According to strained cells' levels (r²SCAN, without spin-orbit coupling), InAlO3 [No. 194] has an electron DP constant of 6.6 eV.
At the r²SCAN+U level, a (010)-oriented CuNbO3 surface [No. 12] shows a surface energy σ of 0.82 J/m².
According to r2SCAN, the (310) surface of BiInO3 [Pna21] has a surface energy σ of 0.85 J/m².
At the r²SCAN+U+rVV10 level, a (110)-oriented CaCu3Fe2Sb2O12 surface [No. 201] shows a surface energy σ of 1.71 J/m².